Simulation summary

[rVV10] Pt1 Se4 Sn1 in P-3m1, #164, Sb substituting for Se (site 4 of 4), 1 of 24 replaced: electronic density of states near the Fermi level (within about 0.4 eV) = 0.297 states/eV per atom